amorphous InGaZnO4 (a-InGaZnO4), Zn atom (neighbours O at 1.93, 1.95, 1.98 and 2.03 Å; H at 1.80 Å; nearest metal Ga at 2.74 Å; 1.8 Å from the defect) at interstitial H (charge 0; as H on metal; nearest metals Zn at 1.8 Å, Ga at 2.5 Å, Ga at 2.6 Å, Ga at 2.8 Å and Zn at 2.9 Å) by r2SCAN (remark: a learned potential made the glass; the structure isn't a minimum in HSE06; this form is never the stable one in HSE06) → s-orbital spin population in the atom's PAW sphere -0.010 electrons, α minus β p-electron population in the atom's PAW sphere 0.002 electrons, d spin density integrated over the atom's PAW sphere 0.068 electrons